{"compound": "Cu4Al3", "space_group": "C2/m", "method": "PW91", "density of states within about 0.2 eV of the Fermi energy [states/eV per atom]": 0.253}
{"compound": "ordered Zr0.5Ti0.5Si", "space_group": "P21/m", "system": "(010) facet, 7.4 Å slab", "method": "GGA-PBE", "density of states within about 0.2 eV of the Fermi energy [states/eV per atom]": 0.590}